{"compound": "AlN", "system": "V_{Al} defect, most stable configuration of each charge state", "method": "HSE06", "remark": "not checked against measurements", "transition level above valence band (-1/-2) [eV]": 2.39, "pressure coefficient of the transition level's height above the valence band (-1/-2) [meV/GPa]": 11, "pressure coefficient of the transition level's depth below the conduction band (-1/-2) [meV/GPa]": 33}
{"compound": "orthorhombic Ta3N5", "system": "Ru_{i} defect", "method": "G₀W₀@r²SCAN + r²SCAN relaxation energies", "remark": "a lower state may be missing; less sure for a partly filled d or f shell; not converged with the cell's size; not checked against measurements", "transition level above valence band (+4/+2) [eV]": 0.49, "transition level above valence band (+2/+1) [eV]": 1.17, "transition level above valence band (+1/0) [eV]": 1.70}
{"compound": "GaSb", "system": "W_{i} defect", "method": "r²SCAN+rVV10 with HSE06 band edges", "remark": "an unsure finite-size correction; a lower state may be missing; spin-orbit coupling matters here, and is left out; less sure for a partly filled d or f shell; a charge may not be stable", "transition level above valence band (+2/+1) [eV]": 0.10, "transition level below conduction band (+2/+1) [eV]": 0.78}
{"compound": "ZnSe", "system": "C_{Zn} defect", "method": "G₀W₀@r²SCAN + r²SCAN relaxation energies", "remark": "the host's gap may be too narrow; not converged with the cell's size; not checked against measurements", "transition level above valence band (+2/+1) [eV]": 1.00, "transition level above valence band (+1/0) [eV]": 1.44, "transition level above valence band (0/-1) [eV]": 2.23}
{"compound": "Re on W's site beside O on Se's site in free-standing monolayer 2H-WSe2", "method": "HSE06", "remark": "such values missed their lab check", "transition level above valence band (+1/0) [eV]": 1.06, "transition level below conduction band (+1/0) [eV]": 1.02, "transition level relative to the vacuum level (+1/0) [eV]": -4.42}
{"compound": "free-standing single layer of BiOCl with one Cl atom missing", "method": "HSE06", "remark": "such values missed their lab check", "transition level above valence band (-1/-2) [eV]": 4.01, "transition level below conduction band (-1/-2) [eV]": -0.24, "transition level relative to the vacuum level (-1/-2) [eV]": -4.17, "transition level above valence band (+1/-1) [eV]": 3.38, "transition level below conduction band (+1/-1) [eV]": 0.39, "transition level relative to the vacuum level (+1/-1) [eV]": -4.80}
{"compound": "ZnO", "system": "Pd_{Zn} defect, total spin moment of 3 μB in the +1 charge state and 2 μB in the 0 charge state", "method": "r2SCAN", "remark": "this method missed its lab check", "transition level above valence band (+1/0) [eV]": 0.51, "transition level below conduction band (+1/0) [eV]": 0.75}
{"compound": "Ga substituting for Sn in free-standing monolayer 1T-SnS2", "method": "r²SCAN+rVV10", "remark": "one charge is never the lowest in HSE06 (negative U); such values missed their lab check", "transition level above valence band (+1/0) [eV]": 0.85, "transition level below conduction band (+1/0) [eV]": 1.10, "transition level relative to the vacuum level (+1/0) [eV]": -6.26, "transition level above valence band (0/-1) [eV]": 0.50, "transition level below conduction band (0/-1) [eV]": 1.45, "transition level relative to the vacuum level (0/-1) [eV]": -6.61}
{"compound": "anatase TiO2", "system": "N_{i} defect", "method": "HSE06", "remark": "a lower state may be missing; an unsure finite-size correction; the host's gap is unsure; this method missed its lab check", "transition level above valence band (+5/+3) [eV]": 1.66, "transition level below conduction band (+5/+3) [eV]": 2.03}
{"compound": "4H-SiC", "system": "Re_{C} defect, substitutional site 2a, coordination number 4 with Si ligands, mean bond length at the site 1.89 Å", "method": "G₀W₀@r²SCAN + r²SCAN relaxation energies", "remark": "spin-orbit coupling matters here, and is left out; less sure for a partly filled d or f shell; the host's gap may be too narrow; not converged with the cell's size; not checked against measurements", "transition level above valence band (0/-1) [eV]": 2.59}
{"compound": "MgO", "system": "P_{O} defect, total spin moment of 1 μB in the 0 charge state and 0 μB in the -1 charge state", "method": "HISS", "remark": "this method missed its lab check", "transition level above valence band (0/-1) [eV]": 3.78, "transition level below conduction band (0/-1) [eV]": 4.03}
{"compound": "tetragonal BaTiO3", "space_group": "P4mm", "system": "interstitial C", "method": "r²SCAN with HSE06 band edges", "remark": "the perfect host is probably unstable at 0 K; a charge may not be stable; a lower state may be missing; the host's gap is unsure; the carriers probably lie mostly on the host's atoms", "transition level above valence band (-1/-2) [eV]": 3.23, "transition level below conduction band (-1/-2) [eV]": 0.08}
{"compound": "monoclinic HfO2", "space_group": "P2_1/c", "system": "Cu_{i} defect", "method": "r²SCAN with HSE06 band edges", "remark": "a lower state may be missing; less sure for a partly filled d or f shell; the host's gap may be too narrow", "transition level above valence band (+3/+2) [eV]": 0.92, "transition level below conduction band (+3/+2) [eV]": 4.76, "transition level above valence band (+2/+1) [eV]": 2.31, "transition level below conduction band (+2/+1) [eV]": 3.38, "transition level above valence band (+1/-1) [eV]": 4.69, "transition level below conduction band (+1/-1) [eV]": 0.99}
{"compound": "2H-WS2", "space_group": "P63/mmc", "system": "Si on W's site", "method": "HSE06", "transition level above valence band (0/-1) [eV]": 0.36, "transition level below conduction band (0/-1) [eV]": 1.23, "transition level above valence band (-1/-2) [eV]": 0.85, "transition level below conduction band (-1/-2) [eV]": 0.74}
{"compound": "zinc-blende CdS", "space_group": "F-43m", "system": "Cu_{Cd} defect", "method": "HSE06", "remark": "less sure for a partly filled d or f shell; this method missed its lab check", "transition level above valence band (0/-1) [eV]": 1.01, "transition level below conduction band (0/-1) [eV]": 1.10, "observed": "CdS (P63mc): defect level above the valence band 1 eV (for Cu, acceptor, Cd site), defect level above the valence band 1100 meV, or 1.1 eV (for Cu, acceptor)"}
{"compound": "diamond-cubic Ge", "space_group": "Fd-3m", "system": "interstitial Zn, in its lowest form at each charge", "method": "r2SCAN", "remark": "one charge would lose its carrier to a band", "transition level above valence band (+2/+1) [eV]": -0.17, "pressure coefficient of the transition level's height above the valence band (+2/+1) [meV/GPa]": 3, "pressure coefficient of the transition level's depth below the conduction band (+2/+1) [meV/GPa]": 44}